When unstrained SiO2 (amorphous) is measured, the refractive index is 1.46 (glass). When SiO2 in No. 182 (-2.4% strain along [11-20], no Poisson relaxation) is calculated with TASK, the absorption edge at α = 10 μm⁻¹ is 10.84 eV, the reflectivity at 589 nm is 2.471 %, the real part of the complex refractive index at 589 nm is 1.373, the extinction coefficient at 589 nm is 0.000, the real part of the complex refractive index at 193 nm is 1.429 and the extinction coefficient at 193 nm is 0.000.

We ran optPBE-vdW on Mg2Hg2Zn3CdS8 in No. 6 and found that its absorption edge at α = 10 μm⁻¹ is 2.805 eV, its reflectivity at 589 nm is 21.09 %, its real part of the complex refractive index at 589 nm is 2.667, its extinction coefficient at 589 nm is 0.268, its real part of the complex refractive index at 193 nm is 2.462 and its extinction coefficient at 193 nm is 1.756.

When In4Al2NAs5 in No. 156 (under an applied pressure of 1.5 GPa) is calculated with TASK (remark: doubtful: so small a gap may close between the k-points), the absorption edge at α = 10 μm⁻¹ is 2.781 eV, the reflectivity at 589 nm is 25.53 %, the real part of the complex refractive index at 589 nm is 3.023, the extinction coefficient at 589 nm is 0.229, the real part of the complex refractive index at 193 nm is 1.948 and the extinction coefficient at 193 nm is 2.418.

We ran SCAN0 on AgAlGeS4 in No. 82 (uniaxial strain ε = -2% along [001]) and found that its absorption edge at α = 10 μm⁻¹ is 4.453 eV, its reflectivity at 589 nm is 16.60 %, its real part of the complex refractive index at 589 nm is 2.375, its extinction coefficient at 589 nm is 0.000, its real part of the complex refractive index at 193 nm is 3.043 and its extinction coefficient at 193 nm is 1.278.

We ran HSE06 on Sr2HfPtO6 in No. 225 (under an applied pressure of 5 GPa) and found that its absorption edge at α = 10 μm⁻¹ is 5.222 eV, its reflectivity at 589 nm is 12.59 %, its real part of the complex refractive index at 589 nm is 2.100, its extinction coefficient at 589 nm is 0.000, its real part of the complex refractive index at 193 nm is 2.756 and its extinction coefficient at 193 nm is 0.418.

When KTaN2 in Fd-3m is calculated with PBEsol, the absorption edge at α = 10 μm⁻¹ is 2.387 eV, the reflectivity at 589 nm is 26.33 %, the real part of the complex refractive index at 589 nm is 3.105, the extinction coefficient at 589 nm is 0.084, the real part of the complex refractive index at 193 nm is 2.082 and the extinction coefficient at 193 nm is 0.840.

When CsAgCdTe2 in No. 119 is calculated with HSE06, the absorption edge at α = 10 μm⁻¹ is 3.118 eV, the reflectivity at 589 nm is 22.32 %, the real part of the complex refractive index at 589 nm is 2.783, the extinction coefficient at 589 nm is 0.135, the real part of the complex refractive index at 193 nm is 1.623 and the extinction coefficient at 193 nm is 2.124.

We ran TASK on Sc2S3 in No. 166 and found that its absorption edge at α = 10 μm⁻¹ is 3.257 eV, its reflectivity at 589 nm is 19.96 %, its real part of the complex refractive index at 589 nm is 2.615, its extinction coefficient at 589 nm is 0.000, its real part of the complex refractive index at 193 nm is 1.610 and its extinction coefficient at 193 nm is 1.433.